unsupported 3-cation-layer Hf₀.₅Zr₀.₅O₂ (-111) slab cleaved from the monoclinic P21/c phase, Hf and Zr on alternating planes, each surface covered with 4 H₂O per 44 Å² cell
functional: LDA on r²SCAN+rVV10 geometries
remark: not checked against measurements
energy measured from the monoclinic (P21/c) bulk and a reservoir of free H₂O at 0 K: -380.3 meV per cation

the aqueous equilibrium [Fe(H3SiO4)(H2O)5]²⁺ + H3SiO4⁻ ⇌ [Fe(H3SiO4)2(H2O)4]⁺ + H2O, ligand, in any protonation state: silicate
functional: r²SCAN-D4/SMD//B3LYP-D4 with 12 explicit outer waters
remark: the same calculation in ωB97M-V/SMD missed its lab check; the method's mean absolute error on like measurements is 1.9 log units
log₁₀ K_bind (25 °C): 4.3

Mo(110) with a terrace Cl density of 3.6 per nm², etch step *MoCl3 + *Cl → MoCl4(g) (the Mo is an adatom, and takes Cl from the terrace), periodic surface cell, 1.12 nm² in area
functional: RPBE//r²SCAN+rVV10
remark: not checked against measurements
reaction energy with the product kept adsorbed in its lowest-energy geometry found: -0.27 eV

amorphous SiO2 with 4.1 OH per nm², band of the bend of OH bonded to Si (mixed with the Si-O stretch of OH bonded to Si; motion of the slab's own bonds; the higher in wavenumber of 2 such; one mode per cell) at the reacting site before the step O-H* + SiPh(OMe)3 → O-SiPh(OMe)2* + MeOH, 1.5 nm² cell
functional: DFT (PBEsol)
remark: not checked against measurements; one small patch, and a learned potential made the glass; less sure, as it couples to atoms that were held
out-of-plane IR intensity per cell: 76 km/mol

the reaction Al(C2H5)Cl2* → AlCl2* + C2H5* on Al-terminated θ-CuAl2(001)
functional: RPBE//rev-vdW-DF2
remark: this method puts whole depositions too far uphill
ΔE_rxn (species adsorbed separately): 0.05 eV

surface reaction Al(CH₃)* + H* = Al* + CH₄* on the Al/Sc-terminated (111) facet of Al₃Sc
functional: rev-vdW-DF2
Al-C bond length in the transition state (breaking bond): 2.16 angstrom
carbon-hydrogen distance in the activated complex (bond being formed): 1.54 angstrom
imaginary frequency of the transition state (magnitude, rigid slab): 1350 cm-1
ΔE_ZPE‡ for the forward reaction: -0.05 eV

reaction Ni(dmap)* → Ni* + dmap* on Si-terminated NiSi2(111), dmap: 1-dimethylamino-2-propoxide
functional: harmonic transition-state theory on RPBE//rev-vdW-DF2
remark: no saddle was found on the path
log10 kf(200 °C) in s⁻¹: 10.8
log10 kf(300 °C) in s⁻¹: 11.3
log10 kf(400 °C) in s⁻¹: 11.6
base-10 logarithm of the per-site reverse rate constant in s⁻¹ at 300 °C and unit coverages: 13.1

Ca/Zr co-substituted wurtzite Al₀.₇₅Sc₀.₂₅N with cation-site fractions of 8.33% Ca and 8.33% Zr, σ = 0, monodomain, single SQS configuration, Al₂₈Sc₁₂Zr₄Ca₄N₄₈
functional: DFT-LDA
remark: the same calculation in r2SCAN+rVV10 missed its lab check
33 component of the piezoelectric strain tensor d: 46.7 pm/V
31 component of the piezoelectric strain tensor d: -17.0 pm/V
15 component of the piezoelectric strain tensor d: -3.0 pm/V
effective thin-film piezoelectric constant d33,f, clamped in plane, along c: 18.51 pm/V

reaction of the HF₂⁻ anion with Si(NH₂)₃–N(CH₃)₂ (model compound for SiCN) that cleaves the Si–N linkage in water, with 3 extra explicit water molecules and 1 M etchant, via an associative route
functional: ωB97M-V/C-PCM//B3LYP-D4
remark: this method missed its lab check; the change with temperature is unreliable; ωB97M-V's Si-N barriers are far below those from measured etch rates
base-10 logarithm of the per-bond Eyring rate in s⁻¹ at 80 °C and an etchant concentration of 1 mol L⁻¹: 5.1

solid BeCl2, chain structure, space group Ibam, 2 formula units per primitive cell
functional: r²SCAN+rVV10//rev-vdW-DF2
remark: the same calculation in rev-vdW-DF2 missed its lab check on differences between like compounds; melting and decomposition are ignored
vapour pressure at 25 °C expressed as log₁₀(p/Pa): -9.3
vapour pressure at 250 °C expressed as log₁₀(p/Pa): 0.7
vapour pressure at 300 °C expressed as log₁₀(p/Pa): 1.9
vapour pressure at 350 °C expressed as log₁₀(p/Pa): 2.9
temperature at which the vapour pressure of the solid reaches 1 Torr: 584 K

acetylacetone (enol) adsorbed on amorphous Si3N4 with 4.3 NH2 and 4.3 NH per nm², adsorbed without dissociation, 0.86/nm²
functional: r²SCAN+rVV10
remark: one small patch, and a learned potential made the glass; the surface is metastable, as it has a lower form
net Bader charge of the adsorbate: -0.03 e
vacuum-level change caused by the adsorbate: -0.23 eV

amorphous In-Ga-Zn oxide (In:Ga:Zn = 2:1:2), O atom (bonded to 1 Ga and 2 Zn; to 1 Ga and 3 Zn without the defect; 2.88 Å from the defect) at an O vacancy (charge +2; the missing O was bonded to 1 In and 2 Ga; nearest metals Ga at 2.6 Å, In at 2.7 Å, Ga at 2.8 Å, Zn at 3.3 Å and Ga at 3.3 Å)
functional: r2SCAN meta-GGA
remark: such values missed their lab check; a learned potential made the glass
¹⁷O quadrupole coupling C_Q (eQV_zz/h): -2.82 MHz
quadrupole asymmetry parameter η: 0.40

a-Ga-Zn-O (Ga:Zn = 2:1) containing an O_i defect, peroxide configuration when the defect charge is 0, one O coordinated to Ga at 2.06 and 2.22 Å, the other to Ga at 1.95 and 2.08 Å, Fermi energy at the conduction band edge, relative to ½O₂
functional: DD-PBE0
remark: a learned potential made the glass; not checked against measurements, and a related check on crystals missed; a single hole may be bound too weakly; one site in one model
E^f (q = -1): -0.50 eV

amorphous In-Zn mixed oxide with a molar In-to-Zn ratio of 1:3, O atom (bonded to 1 In and 3 Zn; 2.59 Å from the defect) at an O vacancy holding one H (charge -1; as H on metal; the missing O was bonded to 3 In and 1 Zn; nearest metals In at 1.7 Å, Zn at 2.0 Å, Zn at 2.2 Å, Zn at 2.7 Å and Zn at 3.0 Å)
functional: LAK on r²SCAN geometries
remark: such values missed their lab check; a learned potential made the glass; it may ionize in a larger cell; metals trap two of the electrons, and in HSE06 such forms are almost never as stable as charge +1
¹⁷O quadrupole coupling C_Q (eQV_zz/h): 3.33 MHz

rearranged OH-terminated amorphous Ta₂O₅ after adsorption of 4.7 HF/nm², reaction HF(g) → HF(surface, split or whole), periodic surface cell, 1.27 nm² in area
functional: HSE06//r²SCAN+rVV10
remark: not checked against measurements; a rebuilt layer, which a real surface needn't reach; one patch of a glass that a learned potential made
avg. reaction energy, zero to current coverage: -1.05 eV
average ΔE of reaction over the coverage range from 3.1 per nm² to the present coverage: -0.66 eV

pristine W(110), tricarbonyl(trimethylenemethane)ruthenium adsorbed, 1.13 nm² of surface per supercell
functional: r²SCAN+rVV10
remark: the adsorbed molecule has a nearly broken bond
Δμz of the cell on adsorption, with z along the outward normal and positive meaning positive end outward: 0.09 e Å
change in work function upon adsorption: -0.15 eV
ZPE correction to E_ads: -0.20 eV
entropy change upon adsorption within the harmonic approximation, T = 250 °C, p = 1 bar: -245 J/(mol K)

clean AlAs(110), band of the As-H stretch of AsH bonded to three Al (one mode per cell) at the reacting site after the step AsH2C(CH3)3(g) → AsHC(CH3)3* + H* (at two bonded surface atoms (bare Al and bare As)), computational cell 1.4 nm² in area
functional: r²SCAN+rVV10
remark: not checked against measurements; the product may have lower forms
out-of-plane IR intensity per cell: 3.5 km/mol

rock-salt HfN (Fm-3m), r2SCAN structure
functional: r2SCAN meta-GGA
ρ₀λ figure of merit in the constant-mean-free-path approximation: 6.58 ×10⁻¹⁶ Ω m²

a-InGaZnO (In:Ga:Zn = 1:2:1), In atom (neighbours O at 2.14, 2.15, 2.22 and 2.30 Å; nearest metal Zn at 2.96 Å; 2.39 Å from the defect) with the most spin in its sphere at an O vacancy (charge +1; the missing O was bonded to 3 In and 1 Ga; nearest metals In at 2.4 Å, In at 2.4 Å, In at 2.6 Å, Ga at 2.9 Å and Zn at 3.1 Å)
functional: HSE06 on r²SCAN geometries
remark: not checked against measurements; a learned potential made the glass; it may ionize in a larger cell; this method's Ga and In couplings were 30 to 70% too small in two measured radicals; the isotropic part lacks core polarization; this form is never the stable one in HSE06
isotropic hyperfine constant A_iso of ¹¹⁵In: 5820 MHz
¹¹⁵In A-tensor principal value (smallest by absolute value): 5769 MHz
second-strongest principal hyperfine coupling to the indium-115 nucleus: 5784 MHz
¹¹⁵In A-tensor principal value (largest by absolute value): 5905 MHz

C–H scission of CpH* to (Cp)* and H* over the IrAl(110) facet terminated by aluminum and iridium
functional: RPBE//rev-vdW-DF2
remark: not checked against measurements
ΔE_rxn (species adsorbed separately): 0.18 eV

isolated O adatom on an unsupported GaSe monolayer
functional: HSE06 hybrid DFT
remark: the same atoms are lower as another defect; such sites, shapes and spins missed their lab check
vertical height of O above the outermost atomic layer of the monolayer, charge state -1: 0.45 angstrom
net atomic charge of O from Bader analysis, charge state -1: -1.15 e
spin magnetic moment per supercell, charge state -2: 0.0 μ_B
nearest-neighbour O–Se distance in charge state -2: 1.78 angstrom
vertical height of O above the outermost atomic layer of the monolayer, charge state -2: 0.39 angstrom
net atomic charge of O from Bader analysis, charge state -2: -1.13 e

NiAl (110) surface, bare before adsorption, with 8.7 × 10¹⁴ I atoms/cm² adsorbed, reaction I(g) → I(surface), periodic surface cell, 0.92 nm² in area
functional: r²SCAN+rVV10
remark: this method missed its lab check; a rebuilt layer, which a real surface needn't reach
avg. reaction energy, zero to current coverage: -2.44 eV

cleavage by aqueous H₃PO₄ of the Si-O bond of the SiF₂-O unit in cyclic SiF₂O(SiH₂O)₂ (a model cluster for strained SiO₂), with 3 extra explicit water molecules and 1 M etchant, via an associative route
functional: PBE0-D3(BJ)/SMD//B3LYP-D4
remark: this method missed its lab check; in ωB97M-V/SMD it lies below a neighboring minimum, so is no barrier from that side
free energy of the Si–O bond-forming transition state TS1 relative to the isolated reactants at 25 °C: 35.0 kJ mol⁻¹

Al-Mo compound Al₈Mo₃ (C2/m, monoclinic), Al excess of 0.2 at.%, monoclinic cell setting with β = 101°
functional: RPBE + transition-state theory with r²SCAN vibrations
remark: the same calculation in r2SCAN missed its lab check on diffusion in compounds; a lower path may exist
Ea(Mo, ∥ c, 300 °C) for net transport, non-tracer: 4.29 eV
lg D of Mo parallel to c at 100 °C, mass-transport diffusivity rather than tracer diffusivity, D in cm² s⁻¹: -58.6
lg D of Mo parallel to c at 300 °C, mass-transport diffusivity rather than tracer diffusivity, D in cm² s⁻¹: -38.4
lg D of Mo parallel to c at 400 °C, mass-transport diffusivity rather than tracer diffusivity, D in cm² s⁻¹: -32.8

bixbyite In2O3 (Ia-3), F on O's site, charge +1, no free-carrier scattering
functional: PBEsol (partly with r²SCAN force constants) + T-matrix and Boltzmann transport
remark: the same calculation in r2SCAN missed its lab check on dopants that give free carriers; the defect's scattering is probably a little low; the change in the bonds probably reaches beyond the atoms calculated
defect density threshold for 10% suppression of κph at room temperature: 4.4e+20 per cm³

amorphous Ga-Zn oxide (Ga:Zn = 1:1), O atom (bonded to 2 Ga and 1 Zn; 2.69 Å from the defect) at an O vacancy (charge +2; the missing O was bonded to 2 Ga and 2 Zn; nearest metals Ga at 2.5 Å, Zn at 2.6 Å, Zn at 3.0 Å, Ga at 3.1 Å and Zn at 3.1 Å)
functional: HSE06 on r²SCAN geometries
remark: such values missed their lab check; a learned potential made the glass
¹⁷O quadrupole coupling C_Q (eQV_zz/h): 6.24 MHz

gaseous Ru(tBu-dad)⁺, doublet, cation of: (1,4-di-tert-butyl-1,4-diazabutadiene)ruthenium
functional: ωB97X-D3(BJ)
stockholder (Hirshfeld) charge on Ru: 0.39 e
Hirshfeld charge on the 1,4-di-tert-butyl-1,4-diazabutadiene ligand: 0.61 e
spin population (Hirshfeld) of the ruthenium atom: 1.12
Hirshfeld spin population on the 1,4-di-tert-butyl-1,4-diazabutadiene ligand: -0.12

gas-phase electron-impact dissociative ionization e + BF₂(NH₂) → BF(NH₂)⁺ + F + 2e
functional: PBE0-D3(BJ)//ωB97X-D3(BJ)
remark: not checked against measurements
thermochemical threshold Eth(0 K): 14.39 eV

Ta(NH₂)Cl₃* decomposition to TaCl₃* and NH₂* over the N-terminated (10-11) facet of epsilon-TaN
functional: harmonic transition-state theory on optB88-vdW//rev-vdW-DF2
remark: the same calculation in rev-vdW-DF2 missed its lab check on barriers
log10 kf(200 °C) in s⁻¹: 8.3
log10 kf(300 °C) in s⁻¹: 9.1
log10 kf(400 °C) in s⁻¹: 9.8
base-10 logarithm of the per-site reverse rate constant in s⁻¹ at 300 °C and unit coverages: 4.6

Al-Ir compound Al₃Ir (P6₃/mmc, hexagonal), V_Al-V_Ir divacancy
functional: r2SCAN meta-GGA
remark: this method missed its lab check on diffusion in compounds; a lower path may exist; the crystal distorts easily, so it may depend on the cell
activation energy for migration within the ab plane: 3.31 eV

H/Si₀.₅Ge₀.₅(100)-(2×1) at a coverage of one H on each dimer atom, etch step (*GeH)(*Si)2SiF + HF(g) + H2O(g) → (*GeH)(*Si)SiF2 + *SiH + H2O(g) (HF breaking the Si-Si back bond, with H2O as the proton's relay), target Si bound before the step to F at 1.62 Å, Ge at 2.46 Å and two Si neighbours at 2.35 and 2.36 Å, 2.36 Å bond severed, in-plane cell area 1.22 nm²
functional: transition-state theory on HSE06-D3(BJ)//r²SCAN+rVV10
remark: r2SCAN+rVV10 missed its lab check on barriers; one random arrangement of the alloy
log10 of the elementary-step rate constant in s⁻¹ from the adsorbed state at T = 25 °C: -9.3
log10 of the elementary-step rate constant in s⁻¹ from the adsorbed state at T = 250 °C: -0.7
log10 of the elementary-step rate constant in s⁻¹ from the adsorbed state at T = 600 °C: 3.8

dissociation step *CH₃NCH₂CH → *CH₃N + *CH₂CH on the (111) facet of NiSi terminated by both Ni and Si
functional: RPBE//rev-vdW-DF2
activation barrier relative to the adsorbed reactant: 1.44 eV